DFT results

compound & space group & case & functional & remark & mean distance from P to 3 P neighbours (for one of the defect's two P, 64-site cell, one k-point) [Å] & mean distance from P to 2 P neighbours (for the other of the defect's two P, 64-site cell, one k-point) [Å] \\
\hline
zinc-blende InP & F-43m & P on In's site next to P on In's site, charge -2, C1 symmetry & HSE06 at r2SCAN's lattice & further local modes may be missing & 2.177 & 2.188 \\